DFT results

(101)-oriented α-cristobalite SiO2 with a single-silanol surface concentration of 4.9 × 10¹⁴ cm⁻², O atom (in C8H21HfO4; bonded to H, C and Hf; donating an H bond to O) of reacted Hf(OEt)4 (turned into C8H21HfO4 (with H from the slab, on O)), at a coverage of 0.61/nm²; PBEsol ΔSCF on r2SCAN+rVV10 geometries (remark: its lab check passed, but had no case like this; other products may be lower); O 1s core ionization energy (relative to the vacuum level of the surface with no adsorbate, calibrated using one experimental peak) 538.79 eV; binding energy offset of the oxygen 1s photoemission peak from the substrate's own peak 0.85 eV
amorphous Al2O3 with 7.2 F per nm², surface O atom (bonded to 2 Al, and to Hf of the adsorbate; 1.7 Å below the adsorbate-free surface's top heavy atom) beside reacted HfCl4 (split into Cl3Hf (on F and O) and Cl (on Al)), coverage 0.90 per nm²; r2SCAN ΔSCF on r2SCAN+rVV10 geometries (remark: its lab check passed, but had no case like this; one small patch, and a learned potential made the glass; the surface is metastable, as it has a lower form; other products may be lower); O 1s core ionization energy (relative to the vacuum level of the surface with no adsorbate, calibrated using one experimental peak) 537.95 eV; binding energy offset of the oxygen 1s photoemission peak from the substrate's own peak 0.23 eV; O 1s BE shift from the substrate line (initial-state part only) 0.32 eV; final-state component of the O 1s CLS (referenced to the substrate line) -0.09 eV
hydroxylated monoclinic HfO2(-111), with 2.3 terminal OH and 2.3 bridging OH per nm², O atom (in HHfI2O; bonded to H and Hf, and to Hf of the surface) of the adsorbed product of the step O-HfI3* + H2O → O-HfI2(OH)* + HI (earlier: HfI4 binds at O-H and loses I as HI), coverage 0.76 per nm²; HSE06 ΔSCF on r2SCAN+rVV10 geometries (remark: its lab check passed, but had no case like this; the product may have lower forms); O 1s core ionization energy (relative to the vacuum level of the surface with no adsorbate, calibrated using one experimental peak) 536.92 eV; binding energy offset of the oxygen 1s photoemission peak from the substrate's own peak 1.73 eV